Computed values

| formula | system | functional | remark | m<sub>spin</sub>(coated FM slab) − m<sub>spin</sub>(uncoated FM slab) [μB per molecule] |
|---|---|---|---|---|
| bare Ni(111) surface | ordered monolayer of the amine C4H11N (R-NH2 → RNH2*, R = butyl), areal density 4.81 nm⁻², 1-molecule supercell | optB88-vdW on rev-vdW-DF2 geometries | not checked against measurements; uncertain by about 0.2 μB | -0.2 |
| bare Co(0001) surface | ordered monolayer of the phosphonic acid C6H6F9O3P (R-PO(OH)2 → RPO3H* + ½ H2, R = 1H,1H,2H,2H-perfluorohexyl), areal density 3.17 nm⁻², 1-molecule supercell | rev-vdW-DF2 | not checked against measurements; uncertain by about 0.2 μB | 0.0 |